Q: What does MS0 give for the (1 0 0) face of Mg<sub>2</sub>Au<sub>2</sub>Ag<sub>3</sub> (C2/m, No. 12) (t<sub>film</sub> = 4.4 Å)?
A: The calculated band gap is 0.00 eV.

Task: estimate the HSE06+D3(BJ) result for HfZr2Se3Te3 (Cm).
Answer: calculated band gap 0.00 eV

Q: What does rev-vdW-DF2 give for the (100) surface of MoPt2 (Immm) (9.6 Å film)?
A: The calculated band gap is 0.00 eV.

Q: What does r²SCAN+rVV10 give for Fe4CoAl (P4/mmm)?
A: The calculated band gap is 0.00 eV.

Task: estimate the HSE06 result for the (11-20) face of RaAs<sub>2</sub>O<sub>6</sub> (P-31m, No. 162) (t<sub>film</sub> = 9.9 Å).
Answer: calculated band gap 4.85 eV

Q: What does LDA give for the (10-10) surface of CaHgSn (P63mc) (12.5 Å film)?
A: The calculated band gap is 0.00 eV.

Task: estimate the HSE06 result for the (1 1 0) face of PtPdCu<sub>2</sub> (Fm-3m, No. 225) (t<sub>film</sub> = 4.2 Å).
Answer: calculated band gap 0.00 eV

Q: What does HSEsol give for the (100) surface of CaPt2Ga2 (I4/mmm) (8.2 Å film)?
A: The calculated band gap is 0.00 eV.

Q: What does r2SCAN give for the (1 0 0) face of Nb<sub>2</sub>TiMoC<sub>4</sub> (I-4m2, No. 119) (t<sub>film</sub> = 8.8 Å)?
A: The calculated band gap is 0.00 eV.

Task: estimate the HSE06 result for HfTa<sub>2</sub>WC<sub>4</sub> (P2/m, No. 10).
Answer: calculated band gap 0.00 eV

Q: What does optB88-vdW give for Ca<sub>3</sub>RhCu (Pmmn, No. 59)?
A: The calculated band gap is 0.00 eV.

Q: What does HSE06+D3(BJ) give for a 2D slab of copper sulphate (CuSO<sub>4</sub>) (P2<sub>1</sub>/m, No. 11) (1-layer slab) (remark: not the ground state)?
A: The calculated band gap is 3.51 eV.